formula & symmetry & method & result \\
\hline
TiGe$_{2}$O$_{6}$ & C2, no. 5 & SevenNet-l3i5 (machine-learned potential) & shear modulus (Hill average) 17.93 GPa; Young's modulus (Hill average) 42.16 GPa; highest zone-centre vibration of the computed cell 938.7 cm⁻¹; energy of mixing from GeO2 and TiO2 in the P3221 structure -6.736 meV/atom; Poisson's ratio (Hill average) 0.176; longitudinal speed of sound in a polycrystal 3.738 km/s \\
CaCdS2O8 & Amm2 & SevenNet-l3i5 (machine-learned potential) & shear modulus (Hill average) 26.69 GPa; Young's modulus (Hill average) 70.40 GPa \\